Calculated properties

| formula | functional | remark | result |
|---|---|---|---|
| cubic zinc telluride (110) on orthorhombic SrCaSi(100) | r2SCAN+rVV10 | - | ideal work of separation (W_sep) 1.23 J m-2; minimum distance across the interface d_min 2.29 Å; interface dipole (ID) 2.41 eV |
| orthorhombic platinum silicide (011) contact on orthorhombic gold(III) oxide (010) | r2SCAN+rVV10 with HSE06 band edges | this method failed a lab check: a barrier's change between two metals on one substrate | n-type Schottky barrier height 1.23 eV; p-type Schottky barrier height 1.27 eV |
| lutetium/In2AsP(001) | r2SCAN with HSE06 band edges | this method failed a lab check: a barrier's change between two contacts on one III–V crystal; this method failed a lab check: a barrier's change between two nitrides or other such compounds on Si or Ge | n-type Schottky barrier height -0.272 eV; p-type Schottky barrier height 1.02 eV |
| trigonal lithium hexafluorozirconate (10-10) on trigonal silica(10-11), fit 2 | r2SCAN+rVV10 | - | minimum distance across the interface d_min 1.58 Å |
| cubic strontium fluoride (111) on hexagonal molybdenum disulfide (0001) | r2SCAN+rVV10 | - | ideal work of separation (W_sep) 0.270 J m-2; minimum distance across the interface d_min 2.92 Å; interface dipole (ID) -0.0652 eV |
| P63/mmc WSe2(0001) on I4/mmm SnF4(001) | r2SCAN+rVV10 with HSE06 band edges | - | valence band step from SnF4 to WSe2 5.26 eV; conduction band step from SnF4 to WSe2 1.13 eV |
| rhombohedral Ge4As2Te7(0001) on zircon terbium vanadate (100) | r2SCAN+rVV10 | - | ideal work of separation (W_sep) 0.329 J m-2; minimum distance across the interface d_min 3.12 Å; interface dipole (ID) -0.143 eV |
| Ti3Y on amorphous ZrO2 | r2SCAN with HSE06 band edges | a learned potential made the glass; doubtful | p-type Schottky barrier height 4.32 eV |